First-principles data

- Ge15 O56 Sc16 Sn1 (R-3m): r²SCAN density 5.23 g/cm³, energy above competing phases 12 meV/atom, cohesive energy 6.00 eV/atom
- Pt31AuS32 (Immm): r²SCAN density 10.05 g/cm³, energy above competing phases 8 meV/atom, cohesive energy 4.81 eV/atom, states at Fermi level 0.00 per eV per atom
- ordered In0.25Ga0.75Se (P63mc): r²SCAN density 4.93 g/cm³, energy above competing phases 20 meV/atom, cohesive energy 3.30 eV/atom
- Cu1 Li1 Te3 Zr1 (C2/m): r²SCAN density 5.61 g/cm³, energy above competing phases 27 meV/atom, cohesive energy 3.83 eV/atom
- O56 Sn1 Y16 Zr15 (R-3m): r²SCAN density 5.48 g/cm³, energy above competing phases 52 meV/atom, cohesive energy 7.27 eV/atom
- Cs2 Hf1 O3 (Cmcm): r²SCAN density 6.33 g/cm³, energy above competing phases -74 meV/atom, cohesive energy 5.41 eV/atom
- Ag3 F6 In1 (P21/c): r²SCAN density 6.19 g/cm³, energy above competing phases 13 meV/atom, cohesive energy 3.44 eV/atom
- B2 Ru2 Sr1 (Fddd): r²SCAN density 6.82 g/cm³, energy above competing phases 54 meV/atom, cohesive energy 5.69 eV/atom, states at Fermi level 0.45 per eV per atom
- Bi1 In2 Se1 (R-3m): r²SCAN+rVV10 density 7.86 g/cm³, energy above competing phases 101 meV/atom, cohesive energy 2.88 eV/atom, states at Fermi level 0.37 per eV per atom
- corundum-type Ti2O3 (R-3c): r²SCAN density 4.63 g/cm³, energy above competing phases -21 meV/atom, cohesive energy 6.74 eV/atom, states at Fermi level 0.21 per eV per atom [experimental value: density = 4.6 g/cm³ (hexagonal, theoretical density), cohesive energy = 6.7 eV per atom (heat of atomization of crystalline solid)]
- Be1 La3 S7 Sc1 (P63): r²SCAN density 4.16 g/cm³, energy above competing phases 59 meV/atom, cohesive energy 5.55 eV/atom
- Cu1 Mg1 O7 V2 (P2/c): r²SCAN density 3.69 g/cm³, energy above competing phases 11 meV/atom, cohesive energy 5.49 eV/atom
- Sb1 Si53 (F-43m): HSE density 2.44 g/cm³, energy above competing phases 23 meV/atom
- As1 Ni6 Si1 (P4/mmm): r²SCAN density 8.78 g/cm³, energy above competing phases 35 meV/atom, cohesive energy 4.69 eV/atom, states at Fermi level 0.47 per eV per atom
- Ba2 La2 Se5 (Pnma): r²SCAN density 5.10 g/cm³, energy above competing phases 48 meV/atom, cohesive energy 5.06 eV/atom
- Sr1 Te3 Zr1 (Pnma): r²SCAN+rVV10 density 5.85 g/cm³, energy above competing phases 57 meV/atom, cohesive energy 4.48 eV/atom, states at Fermi level 0.05 per eV per atom
- Al3 C1 Zr5 (P63/mcm): GGA-PBEsol density 5.58 g/cm³, energy above competing phases 41 meV/atom, states at Fermi level 0.61 per eV per atom
- Cu1 Ga1 Mg2 Se4 (I-4): r²SCAN density 4.30 g/cm³, energy above competing phases 26 meV/atom, cohesive energy 3.53 eV/atom
- TiReSi (P-62m): r²SCAN density 10.17 g/cm³, energy above competing phases -222 meV/atom, cohesive energy 6.42 eV/atom, states at Fermi level 0.21 per eV per atom
- Ga6 Si5 (R-3c): r²SCAN density 4.47 g/cm³, energy above competing phases 155 meV/atom, cohesive energy 3.52 eV/atom
- Ag1 Ba2 O4 Sc1 (P4/mmm): r²SCAN density 5.71 g/cm³, energy above competing phases -12 meV/atom, cohesive energy 5.49 eV/atom
- Ca3 Cl8 Na2 (R-3m): r²SCAN density 2.03 g/cm³, cohesive energy 3.97 eV/atom
- DyAsO4 (I41/amd): r²SCAN+rVV10 density 6.46 g/cm³, energy above competing phases 10 meV/atom
- B2 Fe1 La1 O6 (R-3): r²SCAN+U density 4.61 g/cm³, energy above competing phases 25 meV/atom